{"compound": "rock-salt SrTe", "space_group": "Fm-3m", "method": "r2SCAN+D4", "remark": "doubtful: it includes the strain energy of another functional's geometry", "formation energy [eV per atom]": -2.04}
{"compound": "TiW2ReS8", "space_group": "Pmm2", "method": "PBE+D3(BJ)", "formation energy [eV per atom]": -0.90}
{"compound": "ordered In0.75Ga0.25P0.75As0.25", "space_group": "Cm", "method": "PBE+rVV10L", "remark": "doubtful: it includes the strain energy of another functional's geometry", "formation energy [eV per atom]": -0.22}
{"compound": "TaN", "space_group": "P-6m2", "measured": "TaN (phase not stated): formation enthalpy = -58.2 kcal/mol (298 K)", "method": "PBE", "formation energy [eV per atom]": -1.15}
{"compound": "RbLi4La", "space_group": "P6/mmm", "method": "PW91", "remark": "doubtful: it includes the strain energy of another functional's geometry", "formation energy [eV per atom]": 0.20}
{"compound": "PbGeAs2", "space_group": "Cm", "method": "r2SCAN", "remark": "doubtful: it includes the strain energy of another functional's geometry", "formation energy [eV per atom]": 0.09}
{"compound": "NbO2", "space_group": "P6_3/mmc", "system": "2D sheet, 1L nanosheet", "method": "r2SCAN", "remark": "doubtful: it includes the strain energy of another functional's geometry", "formation energy [eV per atom]": -2.40}
{"compound": "ordered Mg0.5Zn0.5TiO3", "space_group": "R3", "method": "PBE", "formation energy [eV per atom]": -2.69}
{"compound": "chalcopyrite ZnSiAs2", "space_group": "I-42d", "measured": "formation enthalpy = -92.9 kJ/mol", "method": "r2SCAN", "remark": "doubtful: it includes the strain energy of another functional's geometry", "formation energy [eV per atom]": -0.29}
{"compound": "AuMg3", "space_group": "P6_3/mmc", "method": "r2SCAN", "formation energy [eV per atom]": -0.38}
{"compound": "Na2Cd3Se3S", "space_group": "R3m", "method": "PBEsol", "formation energy [eV per atom]": -0.68}
{"compound": "ordered Sb2Se1.5S1.5", "space_group": "P2/m", "system": "2D sheet, 1L nanosheet", "method": "PBE+D3(BJ)", "formation energy [eV per atom]": -0.24}
{"compound": "TaSnSe4", "space_group": "P2/m", "system": "2D sheet, 1L nanosheet", "method": "PBE+D3(BJ)", "formation energy [eV per atom]": -0.43}
{"compound": "ReWMoO9", "space_group": "P2/m", "method": "PBE", "formation energy [eV per atom]": -1.87}
{"compound": "MoFePt2", "space_group": "P4/mmm", "method": "MACE-MPA-0 (machine-learned potential)", "formation energy [eV per atom]": -0.28}
{"compound": "ordered Sc0.6Al0.4N", "space_group": "Immm", "method": "PBE", "formation energy [eV per atom]": -1.54}
{"compound": "LaPt2GeSi", "space_group": "P4/nmm", "method": "PBE", "formation energy [eV per atom]": -1.04}
{"compound": "YScTa2O8", "space_group": "P2", "method": "PBEsol", "formation energy [eV per atom]": -3.30}
{"compound": "ordered YCI0.5Br0.5", "space_group": "Cm", "method": "PBE+D3(BJ)", "formation energy [eV per atom]": -1.19}
{"compound": "Cs2PtF6", "space_group": "Fm-3m", "method": "r2SCAN+SOC", "formation energy [eV per atom]": -2.42}
{"compound": "InAlS3", "space_group": "Cm", "system": "2D sheet, 1L nanosheet", "method": "PBE+D3(BJ)", "formation energy [eV per atom]": -0.81}
{"compound": "WMo", "space_group": "Cmme", "method": "LDA", "remark": "doubtful: it includes the strain energy of another functional's geometry", "formation energy [eV per atom]": 0.01}
{"compound": "ordered Ge0.5Sn2.5N4", "space_group": "Pm", "method": "r2SCAN", "remark": "doubtful: it includes the strain energy of another functional's geometry", "formation energy [eV per atom]": 0.18}
{"compound": "WSiC2", "space_group": "P6_3mc", "method": "SevenNet-l3i5 (machine-learned potential)", "formation energy [eV per atom]": 0.22}